Crystal	Symmetry	Method	Result
Ge<sub>6</sub>La<sub>5</sub>	Cmmm	r²SCAN	stiffness matrix element C<sub>11</sub> 116 GPa; stiffness matrix element C<sub>12</sub> 23.5 GPa; stiffness matrix element C<sub>13</sub> 61.9 GPa; stiffness matrix element C<sub>22</sub> 134 GPa; stiffness matrix element C<sub>23</sub> 42.0 GPa; stiffness matrix element C<sub>33</sub> 107 GPa
In<sub>6</sub>Mg<sub>5</sub>Zn	Immm	r²SCAN	unscreened free-electron (Drude) plasma energy 8.45 eV; lowest principal unscreened plasma frequency 7.76 eV; lowest plasmon frequency 11.50 eV; LSPR quality factor −ε′/ε″ (λ = 633 nm) 1.3; absorptance averaged over the solar spectrum in the opaque limit 15 %; daylight transmittance of a 10 nm film 13 %
KMgPO<sub>4</sub>·6H<sub>2</sub>O	Pmn2<sub>1</sub>	HSE	calculated E<sub>g</sub>^dir 6.65 eV; calculated electronic band gap E<sub>g</sub> with SOC included 6.62 eV
AlS	P63/mmc	r²SCAN+rVV10 shifted to the HSE06 gap	refractive index n (λ → ∞) 2.36; ion-clamped dielectric constant 5.57; optical constant n at 589 nm 2.51; zero-frequency electronic birefringence Δn(0) 0.137; Δn(589 nm) 0.194; direct absorption onset at α = 1 μm⁻¹ 3.18 eV
Cu3Fe4(PO4)6	P-1	r²SCAN+U	V/N 11 Å³ per atom
Au<sub>2</sub>CaLaZn<sub>2</sub>	P-3m1	r²SCAN	stiffness matrix element C<sub>11</sub> 121 GPa; stiffness matrix element C<sub>12</sub> 74.8 GPa; stiffness matrix element C<sub>13</sub> 43.4 GPa; stiffness matrix element C<sub>33</sub> 57.8 GPa; stiffness matrix element C<sub>44</sub> 10.1 GPa; stiffness matrix element C<sub>14</sub> -0.4 GPa
Hf<sub>7</sub>S<sub>12</sub>	P-1	r²SCAN	electronic density of states N(E<sub>F</sub>) with SO coupling 0.30 per eV per atom; atomisation energy per atom including spin-orbit effects 5.84 eV atom⁻¹
Mn2TaAl	P4/mmm	r²SCAN	unscreened free-electron (Drude) plasma energy 4.08 eV; lowest principal unscreened plasma frequency 3.73 eV; lowest plasmon frequency 18.88 eV; absorptance averaged over the solar spectrum in the opaque limit 46 %; daylight transmittance of a 10 nm film 25 %; width of the energy range where the principal components of Re ε differ in sign 0.00 eV